DFT results

crystal  symmetry  system  theory  remark  result
tetragonal TaIr₄Al₅  P4/mmm  -  DFT-LDA  -  near-Fermi-level density of states (DOS, window half-width ≈ 0.2 eV) 0.256 states/eV per atom
orthorhombic ordered Hf₀.₇₅Zr₀.₂₅C  Pmmm  -  r2SCAN meta-GGA  -  near-Fermi-level density of states (DOS, window half-width ≈ 0.2 eV) 0.114 states/eV per atom; GH 190.8 GPa; Young's modulus (Voigt–Reuss–Hill average) 455.1 GPa; ν_VRH 0.193; aggregate compressional wave velocity VP 6.715 km/s; speed of sound (shear waves, polycrystal) 4.142 km/s
tetragonal Sc₂Sn  I4/mmm  -  r2SCAN meta-GGA  -  near-Fermi-level density of states (DOS, window half-width ≈ 0.2 eV) 1.681 states/eV per atom; average band velocity magnitude at EF 2.247 10⁵ m/s
orthorhombic TiAg₂  Cmcm  fixed TiCu₂ cell  DFT-LDA  -  near-Fermi-level density of states (DOS, window half-width ≈ 0.2 eV) 0.510 states/eV per atom
tetragonal WPd₄  I4/m  -  r2SCAN+SOC  -  near-Fermi-level density of states (DOS, window half-width ≈ 0.2 eV) 0.696 states/eV per atom
orthorhombic ruthenium monosilicide  Immm  -  HISS  -  near-Fermi-level density of states (DOS, window half-width ≈ 0.2 eV) 0.259 states/eV per atom; average band velocity magnitude at EF 6.563 10⁵ m/s
tetragonal CaCo₂SiGa  I4mm  fixed CaCo₂SiSb cell  DFT (PBEsol)  -  near-Fermi-level density of states (DOS, window half-width ≈ 0.2 eV) 0.570 states/eV per atom
TiMoCu2Ge4  P4mm  -  HSE06 hybrid DFT  -  near-Fermi-level density of states (DOS, window half-width ≈ 0.2 eV) 0.190 states/eV per atom
tetragonal CaMgAu₂Si  I4̄m2  -  PBEsol+D3  -  near-Fermi-level density of states (DOS, window half-width ≈ 0.2 eV) 0.498 states/eV per atom
monoclinic Pt₂Cu  C2/c  -  HSE12  -  near-Fermi-level density of states (DOS, window half-width ≈ 0.2 eV) 0.606 states/eV per atom
rhombohedral MnZnSn₂O₆  R3  -  BEEF-vdW  -  near-Fermi-level density of states (DOS, window half-width ≈ 0.2 eV) 0.183 states/eV per atom; spin polarisation near the Fermi level 98.61 %; maximum local spin moment 4.492 Bohr magnetons
VSe2  R3m  at 1 GPa  rVV10  -  near-Fermi-level density of states (DOS, window half-width ≈ 0.2 eV) 0.420 states/eV per atom; average band velocity magnitude at EF 1.675 10⁵ m/s; spin polarisation near the Fermi level -62.54 %; maximum local spin moment 0.896 Bohr magnetons
tetragonal BaGa₃Cd  I4mm  -  DFT (PBEsol)  -  near-Fermi-level density of states (DOS, window half-width ≈ 0.2 eV) 0.427 states/eV per atom
monoclinic Mg₂ScPd₂  C2/m  -  r2SCAN+SOC  -  near-Fermi-level density of states (DOS, window half-width ≈ 0.2 eV) 0.460 states/eV per atom
TiZrC  P3m1  -  DFT (PBEsol)  -  near-Fermi-level density of states (DOS, window half-width ≈ 0.2 eV) 0.685 states/eV per atom; average band velocity magnitude at EF 2.672 10⁵ m/s; Drude plasma energy ħω_p averaged over directions 3.170 eV; free-carrier plasma energy in the ab plane 3.561 eV; bare c-axis plasma frequency ωp,c 2.188 eV; ρ × λ (directional average) 16.61 10⁻¹⁶ Ω m²
tetragonal ZrAuZn₂  P4/mmm  -  OFR2  -  near-Fermi-level density of states (DOS, window half-width ≈ 0.2 eV) 0.769 states/eV per atom; average band velocity magnitude at EF 4.573 10⁵ m/s
cubic CoW  Pm3̄m  -  DFT-LDA  not the ground state  near-Fermi-level density of states (DOS, window half-width ≈ 0.2 eV) 1.723 states/eV per atom; maximum local spin moment 0.000 Bohr magnetons; spin polarisation near the Fermi level -33.26 %
tetragonal RuIrGeSi  P4mm  -  vdW-DF2  -  near-Fermi-level density of states (DOS, window half-width ≈ 0.2 eV) 0.483 states/eV per atom; average band velocity magnitude at EF 4.919 10⁵ m/s
D022 MoNi₃  -  -  WC  -  near-Fermi-level density of states (DOS, window half-width ≈ 0.2 eV) 0.757 states/eV per atom; average band velocity magnitude at EF 3.065 10⁵ m/s
orthorhombic NbTaCo  Imma  fixed NbTaV cell  DFT (PBEsol)  -  near-Fermi-level density of states (DOS, window half-width ≈ 0.2 eV) 1.336 states/eV per atom; spin polarisation near the Fermi level 1.04 %; maximum local spin moment 0.281 Bohr magnetons
L12 TaCo3  Pm-3m  +1.5% biaxial strain in the (001) plane  HSE06 hybrid DFT  -  near-Fermi-level density of states (DOS, window half-width ≈ 0.2 eV) 0.348 states/eV per atom; average band velocity magnitude at EF 4.373 10⁵ m/s; strain energy 7.297 meV atom⁻¹; ⟨σ∥⟩ (tension positive) 6.545 GPa
tetragonal Pd₂PtSn  P4/mmm  -3% (001) biaxial strain  HSE06 hybrid DFT  doubtful: the average over energy may be far from the value at the Fermi level itself, and can even change the other way  near-Fermi-level density of states (DOS, window half-width ≈ 0.2 eV) 0.202 states/eV per atom
rhombohedral Ba₂MgPd  R3m  -  r2SCAN meta-GGA  -  near-Fermi-level density of states (DOS, window half-width ≈ 0.2 eV) 0.684 states/eV per atom; average band velocity magnitude at EF 3.361 10⁵ m/s; Drude plasma energy ħω_p averaged over directions 2.312 eV; free-carrier plasma energy in the ab plane 2.215 eV; bare c-axis plasma frequency ωp,c 2.495 eV; ρ × λ (directional average) 41.13 10⁻¹⁶ Ω m²
orthorhombic YAu₄In  Cmmm  -  r2SCAN+SOC  -  near-Fermi-level density of states (DOS, window half-width ≈ 0.2 eV) 0.336 states/eV per atom
tetragonal CaAg₂GaS₄  I4̄2m  -  WC  -  near-Fermi-level density of states (DOS, window half-width ≈ 0.2 eV) 0.300 states/eV per atom
tetragonal VNb₂Rh₃  P4/mmm  -  r2SCAN+rVV10  -  near-Fermi-level density of states (DOS, window half-width ≈ 0.2 eV) 0.908 states/eV per atom
orthorhombic Au₂CdPbS₂Se₂  Fmm2  -  DFT (PBEsol)  -  near-Fermi-level density of states (DOS, window half-width ≈ 0.2 eV) 0.427 states/eV per atom
CsCl-type RhIn  Pm3̄m  (110) plane strained biaxially by +1.6%, remaining dimensions unchanged  DFT (PBEsol)  -  near-Fermi-level density of states (DOS, window half-width ≈ 0.2 eV) 0.628 states/eV per atom; average band velocity magnitude at EF 3.940 10⁵ m/s; strain energy 9.478 meV atom⁻¹; ⟨σ∥⟩ (tension positive) 5.572 GPa
rhombohedral GaAlNAs  R3m  fixed GaAlNP cell  r2SCAN+SOC  -  near-Fermi-level density of states (DOS, window half-width ≈ 0.2 eV) 0.091 states/eV per atom
hexagonal Y₃NiIn₂Al₃  P6̄2m  -  vdW-DF-cx  -  near-Fermi-level density of states (DOS, window half-width ≈ 0.2 eV) 0.356 states/eV per atom
tetragonal MoPt₃Zn₂  P4/mmm  -  HSE06 hybrid DFT  -  near-Fermi-level density of states (DOS, window half-width ≈ 0.2 eV) 0.367 states/eV per atom; GH 97.89 GPa; Young's modulus (Voigt–Reuss–Hill average) 255.1 GPa; stiffness matrix element C11 431.6 GPa; stiffness matrix element C12 78.12 GPa; stiffness matrix element C13 159.3 GPa
HfZrCu2  P4mm  -  MS-B86bl  -  near-Fermi-level density of states (DOS, window half-width ≈ 0.2 eV) 0.555 states/eV per atom; average band velocity magnitude at EF 4.954 10⁵ m/s